First-principles data

r2SCAN+rVV10 run on CsP5 (Pmc21, #26) finished: shear modulus of elasticity = 17 GPa, E = 41 GPa
r²SCAN run on LaO(O2) (Cmcm, #63) finished: shear modulus of elasticity = 38 GPa, E = 101 GPa